Calculated properties

Q: What does DD-PBE0 on HSE06 geometries give for Ir_Zn in B4 zinc monoxide (charge state +1, S = 1, approximately Cs symmetry)?
A: The total spin-up minus spin-down population of the Ir atoms is 1.41 electrons, the total spin-up minus spin-down population of the O atoms is 0.53 electrons and the total spin-up minus spin-down population of the Zn atoms is 0.06 electrons.